Computed values

Crystal & Symmetry & System & Theory & Remark & Result \\
\hline
amorphous SiO$_2$ with a surface OH concentration of 4.1 per nm² & - & reaction O-H* + BCl3 → O-BCl2* + HCl (first ligand exchange), 1.45 nm² slab cell & transition-state theory on ωB97M-V//r2SCAN+rVV10 with a CCSD(T) cluster correction & r2SCAN+rVV10 missed its lab check on barriers; one patch of a glass that a learned potential made & log10 of the rate in s⁻¹ per unoccupied site for gas-phase reactant at 1 Torr crossing the barrier at 300 °C 4.1; log10 of the rate in s⁻¹ per unoccupied site for gas-phase reactant at 1 Torr crossing the barrier at 400 °C 3.6; log10(k/s⁻¹) from the adsorbed state at 100 °C 7.8; log10(k/s⁻¹) from the adsorbed state at 200 °C 8.9; log10(k/s⁻¹) from the adsorbed state at 300 °C 9.6; log10(k/s⁻¹) from the adsorbed state at 400 °C 10.1 \\
Mo(110)-(2×1)-O (θ = 1/2, 3-fold hollow sites) & - & surface Mo atom (bonded to H, O and 10 Mo; 1.1 Å below the adsorbate-free surface's top heavy atom) beside reacted GeH4 (split into GeH3 (on Mo) and H (on Mo)), adsorbed at an areal density of 0.89/nm² & PBEsol ΔSCF on r2SCAN+rVV10 geometries & its lab check passed, but had no case like this; other products may be lower & binding energy E$_b$ of the molybdenum 3d5/2 level with respect to the Fermi energy after calibration to one experimental line 228.04 eV; Mo 3d5/2 chemical shift referenced to the substrate's own Mo 3d5/2 line 0.15 eV \\
short-circuited MoN(0001)/Ga$_{0.67}$Sc$_{0.33}$N(0001)/MoN(0001) capacitor with a wurtzite film and Mo-terminated electrodes & - & 8 cation planes thick, ordered alloy with zigzag chains of the rarer cation, NiAs-type MoN strained to fit the film, single domain, at the interface that the polarization points away from & r2SCAN+rVV10 & not checked against measurements; an interface reacted & interfacial separation (outermost film cations to first electrode plane) 2.48 Å; buckling of the first electrode layer 0.08 Å; net charge of the nearer electrode half by Bader partitioning, normalised to interface area 7.79 e/nm²; average Bader charge per N atom in the film's outermost N layer -1.38 e; maximum protrusion of film nitrogen beyond the film's outermost cations 1.23 Å \\
the reaction Ru(EtCp)2(g) + 5/2 (CH3)3CNH2(g) → Ru(s) + 43/4 C2H4(g) + 5/2 HCN(g) & - & - & r2SCAN+rVV10//rev-vdW-DF2 & this method missed its lab check, putting depositions too far uphill & E$_{elec}$(products) − E$_{elec}$(reactants) 13.91 eV; free energy of reaction, ΔG$_r$, at 200 °C and a partial pressure of 1 bar for each gas 5.09 eV; free energy of reaction, ΔG$_r$, at 300 °C and a partial pressure of 1 bar for each gas 3.47 eV; free energy of reaction, ΔG$_r$, at 400 °C and a partial pressure of 1 bar for each gas 1.86 eV \\
SnO$_2$ (P42/mnm) doped on the Sn site at an atomic ratio W/(W+Sn) of 6.25% (1.7×10²¹ cm⁻³) & - & periodic charge-neutral doping, pristine r2SCAN lattice constants, SOC not included & DFT (r2SCAN) & not checked against measurements; the mass is rough, as the band is strongly mixed; dopant states pin the Fermi level, so the carrier count is an estimate & band velocity relative to the undoped band's (corrected for the array's band folding, conduction band, at the level that 0.5 electrons per dopant would reach) 0.92 \\
F_O defect in amorphous InGaZnO$_4$ with a low mass density of 4.75 g cm⁻³ & - & site-averaged, E$_F$ at the CBM, relative to ½F$_2$ and ½O$_2$ & HISS & a learned potential made the glass; not checked against measurements & ΔE$_f$ (charge +1) -0.30 eV \\
O vacancy with added 2 H near the interface of amorphous SiO$_2$ on amorphous InGaZnO$_4$ (model 2) & - & a-InGaZnO$_4$ side of interface 2, d = 1.3 Å & HISS & one site in one model; the glass itself may hold the carrier; the passivant doesn't stay bonded at the defect; an unsure charge correction; the same calculation in HSE06 missed its lab check & E$_t$ − E$_v$ (+4/+2), a-InGaZnO$_4$ 2.94 eV \\
clean (111) surface of copper & - & tetrakis(dimethylamido)hafnium adsorbed on a full inhibitor layer of thiophene (bound by thiophene → C4H3S* + ½ H2; 4.7 per nm²), less one molecule per cell,, lateral cell area: 1.48 nm² & transition-state theory on rev-vdW-DF2//r2SCAN+rVV10 & not checked against measurements; with estimated vibrations & log10 of the rate coefficient for molecular desorption in s⁻¹ at 150 °C 12.2 \\
an isolated pair of neutral Mg and Xe atoms & - & lowest electronic state found, relative to the separate atoms & scalar-relativistic MP2 & not checked against measurements & potential energy of interaction with the atoms 1.1 Å apart 84.29 eV; potential energy of interaction with the atoms 1.2 Å apart 60.42 eV; potential energy of interaction with the atoms 1.3 Å apart 44.09 eV; potential energy of interaction with the atoms 1.4 Å apart 32.33 eV; potential energy of interaction with the atoms 1.5 Å apart 23.68 eV; potential energy of interaction with the atoms 1.6 Å apart 17.31 eV \\
ScF3(100) at its sixfold site & - & reaction Sc* + 3 F* + Hacac(g) → Sc vacancy + ScF2(acac)(g) + HF(g) at a top Sc atom (originally bonded to 6 F), 1.62 nm² cell & rev-vdW-DF2//r2SCAN+rVV10 & r2SCAN+rVV10 missed its lab check on which materials etch; includes a rearrangement of the surface; the vacancy's form may be peculiar to r2SCAN+rVV10 & overall reaction energy per removed atom 3.53 eV \\
gaseous Al(nBu)Cl2 & - & name: butyldichloroaluminium & r2SCAN-D4//ωB97X-D3(BJ) & not checked against measurements & EA_ad 0.90 eV; vertical detachment energy of the anion 2.01 eV \\
Ir1 Mg3 & P6$_3$cm, #185 & r²SCAN geometry & DFT (r2SCAN) & - & areal ballistic conductance for transport normal to the (0001) plane 0.418 ×10¹⁵ S/m²; areal ballistic conductance for transport normal to the (10$\bar{1}$0) plane 0.409 ×10¹⁵ S/m²; areal ballistic conductance for transport normal to the (11$\bar{2}$0) plane 0.412 ×10¹⁵ S/m²; areal ballistic conductance for transport normal to the (10$\bar{1}$1) plane 0.454 ×10¹⁵ S/m² \\
diamond cubic Si & Fd-3m & Sb on Si's site next to interstitial Cl, net spin 1 μB at charge +1 and 0 μB at charge 0, in a metastable form at charge 0 & hybrid DFT (HSE06) & one charge is never the lowest (negative U); the pair isn't bound at some charges; one vibration describes it poorly; such barriers missed their lab check, and real ones can be far lower & E$_b$ (Marcus), electron capture, q = +1 0.01 eV \\
nitrogen substituted for oxygen near the interface of amorphous Al$_2$O$_3$ with the (001) face of bixbyite In$_2$O$_3$ & - & distance to interface 1: 7.2 Å, bixbyite In$_2$O$_3$ side & DFT (r2SCAN) & one site in one model; shallow levels aren't counted; includes a wider rearrangement of the stack & most stable charge state for E$_F$ at the bixbyite In$_2$O$_3$ VBM 3 e; most stable charge state for E$_F$ at the bixbyite In$_2$O$_3$ CBM -1 e \\
amorphous InGaZnO_x (In/Ga/Zn molar ratio 2/1/1) & - & O atom (neighbours Ga at 1.85 Å (which has 4 O), Zn at 1.99 Å (4 O), In at 2.07 Å (4 O); 2.1 Å from the defect) at an O vacancy (charge +2; the missing O was bonded to 2 In and 1 Zn; nearest metals In at 2.5 Å, In at 2.5 Å, Zn at 2.6 Å, Ga at 2.7 Å and Ga at 3.4 Å) & DFT (r2SCAN) & such values missed their lab check; a learned potential made the glass & C_Q (e²qQ/h) of ¹⁷O 4.95 MHz; electric field gradient asymmetry parameter 0.27 \\
amorphous In-Ga-Zn oxide (In:Ga:Zn = 3:1:1) & - & In atom (neighbours O at 2.02, 2.11, 2.19 and 2.19 Å; H at 1.91 Å; nearest metal In at 3.04 Å; 1.91 Å from the defect) at interstitial H (charge -1; as H on metal; nearest metals In at 1.9 Å, In at 1.9 Å, Ga at 2.7 Å, Zn at 3.0 Å and Zn at 3.0 Å) & DFT (r2SCAN) & not checked against measurements; a learned potential made the glass; usually not the lowest form at this charge; includes a lasting rearrangement of the glass; without the cell's charged background, about 0.2 eV higher per unit of positive charge; with the core hole its sign may differ & initial-state indium 1s core-electron binding energy minus its mean value in the film without defects 0.24 eV; initial-state In 1s core-level binding energy shift relative to the same atom in the defect-free structure -0.22 eV \\
neutral Ti atom interacting with a neutral Ni atom in vacuum & - & lowest-energy state found, separate α and β spatial orbitals & scalar-relativistic Hartree-Fock & unlike r2SCAN's & net unpaired electron count at an internuclear distance of 0.35 Å 2; net unpaired electron count at an internuclear distance of 1.3 Å 0.00; net unpaired electron count at an internuclear distance of 1.5 Å 0.00; net unpaired electron count at an internuclear distance of 1.6 Å 0.00; net unpaired electron count at an internuclear distance of 1.8 Å 0.00 \\
gaseous SiCl3 & - & name: silicon trichloride & ωB97M-V//ωB97X-D3(BJ) & - & contribution of chlorine 3p atomic orbitals to the molecular orbital holding the excess electron in the relaxed anion 36 %; contribution of silicon 3s atomic orbitals to the molecular orbital holding the excess electron in the relaxed anion 33 %; contribution of silicon 3p atomic orbitals to the molecular orbital holding the excess electron in the relaxed anion 28 %; root-mean-square radius of the excess electron's orbital at the optimized anion geometry 2.0 Å \\
C & Fd-3m & As on C's site next to interstitial H, charge 0, C3v symmetry, local vibrational mode: the 2nd highest of 2, 2-fold degenerate & PBEsol at r2SCAN's lattice & - & ω$_{harm}$ 1836 cm-1 \\
CHCHCHC_ad → CHCHC_ad + CH_ad on ZrSi$_2$(021) (Si-term., c < a < b) & - & - & RPBE//rev-vdW-DF2 & not checked against measurements & Δ$_r$E for separately adsorbed species -0.70 eV \\
zinc-blende BP & F-43m & H on P's site & r2SCAN with HSE06 band edges & such peaks were too low in GaN & PL band maximum ħω_max for radiative capture of a CBM electron in charge state +1 1.14 eV \\
peroxo species hosting self-trapped holes (charge state +2) in amorphous In-Ga-Zn-O (cation composition 5:1:3) & - & within a few Å of an O site at E$_V$, initially d(O–Zn) = 2.00 Å and d(O–In) = 2.09, 2.14 Å & HSE06 (relaxed in HSE06) & a learned potential made the glass; not checked against measurements, and a related check on crystals missed; one site in one model & U_eff -0.62 eV \\
cyclo[C(CCH3)CCHCHCH] adsorbed on Si-terminated NiSi2(111) & - & - & rev-vdW-DF2 & - & shortest C–Si bond length between adsorbate and surface 1.85 Å; shortest C–Ni bond length between adsorbate and surface 2.05 Å; longest C–C bond in the adsorbed species 1.51 Å \\
the aqueous cleavage of the Si-N bond of SiH3-NHSiH3 (a cluster model of hydrogen-rich nitride or polysilazane) by H3PO4 & - & 3 further explicit waters, etchant at 1 mol/L, an alternative to the lowest path found, associative path & r2SCAN-D4/SMD//B3LYP-D4 & this method missed its lab check; rough, as a constrained structure stands in for a saddle; ωB97M-V's Si-N barriers are far below those from measured etch rates & effective activation Gibbs energy at 25 °C (maximum rise above the lowest preceding minimum, reactants included) 66.2 kJ/mol \\
Pd1 Y1 Zn1 & Pnma, #62 & r2SCAN cell and atomic positions, with c > a > b & DFT (r2SCAN) & - & areal ballistic conductance for transport normal to the (111) plane 0.556 ×10¹⁵ S/m² \\
subsurface N_i in Ir(100) & - & 1.7 N/nm², most stable site at a depth of 2.15–4.3 Å & r2SCAN+rVV10 on rescaled rev-vdW-DF2 geometries & the same calculation in rev-vdW-DF2 missed its lab check on pure metals; the real surface reconstructs, unlike this one & E$_{abs}$ = E(host + N) − E(host) − [E(NH$_3$, gas) − 3/2 E(H$_2$, gas)] 3.81 eV; energy relative to adsorbed N 3.07 eV \\
RhCl(PF3) adsorbed on the Al/Rh termination of RhAl(110) & - & - & RPBE//rev-vdW-DF2 & the same calculation in rev-vdW-DF2 missed its lab check; some starts fell apart, so it may be short-lived & reaction energy of formation from solid rhodium and the gases HCl, HF, PH$_3$ and H$_2$ -2.44 eV \\
an adlayer of CHC on Si-terminated tetragonal WSi2(112) & - & 1.24 nm² cell & rev-vdW-DF2 & the surface itself rearranges & eΦ at an adsorbate coverage of 11.3 per nm² 3.57 eV; layer-averaged Bader charge of the adsorbates at a surface density of 11.3 nm⁻² -1.83 e; eΦ at an adsorbate coverage of 12.9 per nm² 3.55 eV; layer-averaged Bader charge of the adsorbates at a surface density of 12.9 nm⁻² -1.80 e \\
rutile-phase TiO$_2$ with 4 substitutional Zr on the Ti sublattice per 8-formula-unit supercell & - & one quasi-random cell, stress-free, space group P1, the ideal rutile cell's axes a ≤ b, single domain at 0 K and fixed strain & DFT-PBEsol & the same calculation in r2SCAN+rVV10 missed its lab check; the cell is polar, so this may be a frozen ferroelectric's response; undoped rutile TiO2 comes out much too soft & smallest principal component of the static permittivity tensor 45.7; principal static dielectric constant ε$_2$ (ε$_1$ ≤ ε$_2$ ≤ ε$_3$) 149; static dielectric constant ε$_s$ (largest principal component) 214 \\
hydroxylated bixbyite In$_2$O$_3$(111) (3.4 bridging OH nm⁻²) & - & reaction OH* + MeSO3H → O3SMe* + H2O (surface group's replacement), 1.78 nm² slab cell & r2SCAN+rVV10 & not checked against measurements; the product isn't quite the equation's & reaction energy from separated reactants to separated products -1.54 eV; reaction energy excluding product desorption (separated reactants to adsorbed products) -2.59 eV; energy required to desorb the gaseous product 1.05 eV \\
Al5W & P6322 & r2SCAN structure & r2SCAN + Boltzmann transport with a constant relaxation time & this method missed its lab check on Hall coefficients for a constant mean free path & weak-field ordinary Hall coefficient at 295 K with the magnetic field along the a axis -4.34 ×10⁻¹⁰ m³/C; low-field ordinary Hall coefficient R$_H$ at 295 K for B ∥ c -1.13 ×10⁻¹⁰ m³/C; orientation-averaged normal Hall coefficient at 295 K (low field, negative for n-type conduction) -3.27 ×10⁻¹⁰ m³/C \\
reaction SiH3OC(CH3)(CHC(CH3)(O))* → acac* + SiH3* on Sc/Si-terminated ScSi(010) (axes c < a < b) & - & acac: acetylacetonate & rev-vdW-DF2 & this method missed its lab check; the program warned about an electronic state; a lower, chelated state may have been missed; it probably has a faster way to split & forward barrier E$_a$,fwd, referenced to the adsorbed reactant 0.19 eV \\